First-principles data

| Formula | Space group | System | Theory | Remark | Result |
|---|---|---|---|---|---|
| HfCl4/InP(100)-(2×2), P dimers with one H apiece | - | associative (non-dissociative) adsorption at 0.72 nm⁻² | HSE06-D3//r2SCAN+rVV10 | not checked against measurements | adsorption energy (negative if bound) -1.55 eV |
| antiferrodistortive SrTiO3 | - | copper at the titanium position (CuTi), charge -1, spin 1, about C1 symmetry, nucleus: Cu with 6 O at 1.97 to 2.00 Å, part of the defect and with the most spin | r2SCAN on HSE06 geometries | some of the distortion may be the host's own | net spin on the atom (in its Voronoi cell) 1.017 electrons |
| PO adsorbate on Al3Ta(110), Al-terminated | - | - | rev-vdW-DF2 | this method missed its lab check | formation energy (against H2O(g), PH3(g) and H2(g)) -1.01 eV |
| RuAl | Pm-3m | Mg migration by the vacancy mechanism, on Al's site, paired with a vacancy of Al | optB86b-vdW on r2SCAN geometries | not checked against measurements; a structure wasn't relaxed in its final electronic state; the vacancy wasn't relaxed in its final electronic state | solute-vacancy binding energy (positive if they attract) 0.24 eV |
| H–Si(110) (every top-layer Si singly H-terminated) | - | reaction Si-H* + BCl3 → Si-BCl2* + HCl, lateral cell area: 1.25 nm² | HSE06-D3(BJ)//r2SCAN+rVV10 | r2SCAN+rVV10 missed its lab check on barriers | activation barrier (from the adsorbed state) 1.91 eV; transition-state energy (relative to the separated reactants) 1.54 eV |
| otherwise H-terminated 4H-SiC(000-1) with bilayer steps | - | reaction CH3* + H* → CH4(g) (recombinative desorption) at two neighbouring atoms of a step's edge (Si-CH3 and Si-H), 2.62 nm² slab cell | r2SCAN+rVV10 | - | zero-point correction to the activation barrier -0.10 eV |
| substitutional Si on the Hf site with a paired O vacancy at the 180° domain boundary on the (010) plane in polar Pca2₁ Hf0.5Zr0.5O2 | - | wall propagation by O passage through the cation plane, tetragonal mode flipped with zero polar-layer shift (local Pbca stacking), (001)-layered cations, total defect charge 0, sites (0, 0, 0) and (0.25, -0.25, 0.25) of the nonpolar prototype cell, 3-fold O site, areal pair density 1/(53 Å²) | LDA on r2SCAN+rVV10 geometries | not checked against measurements | barrier for the same area of wall without the defect 0.766 eV |
| bare Mo(110) substrate | - | ordered monolayer of the carboxylic acid C3H6O2 (R-COOH → RCOO* + ½ H2, R = ethyl), areal density 4.77 nm⁻², 1-molecule supercell | BEEF-vdW on rev-vdW-DF2 geometries | this kind of calculation missed its lab check; such changes were mostly too negative; a carboxylate has bent over, and binds through its carbon too | change in work function on coating -0.74 eV |
| amorphous SiO2 with a monoclinic HfO2(001) overlayer | - | O atom (bonded to 3 Hf at 2.04 to 2.14 Å; 6.0 Å into the monoclinic HfO2 from the interface) in a stack | r2SCAN ΔSCF on HSE06 geometries | atoms' shifts narrowly missed their lab check; one small model of the interface | core-level O 1s binding-energy shift (relative to the mean line inside the monoclinic HfO2) -0.20 eV |
| gaseous TiCp(OMe) | - | name: (cyclopentadienyl)(methoxo)titanium | ωB97M-V//ωB97X-D3(BJ) | - | Ti 3d share of the orbital emptied by vertical ionization 62 %; Ti 4s share of the orbital emptied by vertical ionization 31 %; root-mean-square radius of the orbital emptied by vertical ionization 1.5 Å |
| gaseous PtO(OH) | - | name: hydroxooxoplatinum | ωB97M-V//ωB97X-D3(BJ) | not checked against measurements; spin-contaminated | vertical ionization energy 10.32 eV; anion vertical detachment energy 3.09 eV |
| reaction Cu(P(CH3)3)(acac)* → Cu(P(CH3)3)* + acac* on Al-terminated θ-CuAl2(001) | - | acac: acetylacetonate | harmonic transition-state theory on rev-vdW-DF2 | this method missed its lab check on barriers; the barrier may be too low, as DFT didn't follow the whole path | log10 of the reaction probability per collision from the gas (300 °C) 0.0 |
| amorphous InGaZnO4 | - | O atom (bonded to 2 In and 1 Zn; 3.52 Å from the defect) at an O vacancy holding one H (charge -1; as H on metal; the missing O was bonded to 3 In and 1 Zn; nearest metals Zn at 1.5 Å, Zn at 1.7 Å, Zn at 1.8 Å, Zn at 2.4 Å and Zn at 3.2 Å) | r2SCAN meta-GGA | not checked against measurements; a learned potential made the glass; metals trap two of the electrons, and in HSE06 such forms are almost never as stable as charge +1; includes a lasting rearrangement of the glass; without the cell's charged background, about 0.2 eV higher per unit of positive charge; with the core hole its sign may differ | initial-state O 1s binding-energy shift (relative to its element's mean in the defect-free film) -0.46 eV; initial-state O 1s binding-energy shift (relative to the same atom without the defect) 0.16 eV |
| reaction Ni(Me-amd)* → Ni* + Me-amd* on Ni/Si-terminated NiSi(111) | - | Me-amd: N,N'-dimethylacetamidinate | optB88-vdW//rev-vdW-DF2 | this method puts whole depositions too far uphill | reaction energy (each species adsorbed separately) -0.06 eV |
| OH-containing amorphous SiO2 (OH/Si molar ratio 1/6, cell composition Si36O75H6) | - | reaction Si-OH + H2O → Si-OH + H2O of one molecule with one Si-OH bond, one representative site: d(Si–O) = 1.62 Å, ∠Si–O–H = 118°, attacked Si neighbors 4 O, leaving O neighbors 1 H + 1 Si | r2SCAN+rVV10 | this method missed its lab check on reaction energies; the glass is a bond-switching model; an exchange, so it measures only a rearrangement of the glass | free energy of reaction (each gas at 1 bar, with the by-product removed to the gas, 25 °C) 0.00 eV; free energy of reaction (each gas at 1 bar, with the by-product removed to the gas, 400 °C) -0.01 eV; free energy of reaction (each gas at 1 bar, with the by-product removed to the gas, 900 °C) -0.01 eV |
| amorphous Ga-Zn oxide (Ga:Zn = 1:1) | - | O atom (bonded to 3 Ga at 1.85 to 2.03 Å), defect-free, quenched sample 1 | LAK on r2SCAN geometries | such values missed their lab check; a learned potential made the glass | quadrupole coupling C_Q of ¹⁷O 4.61 MHz |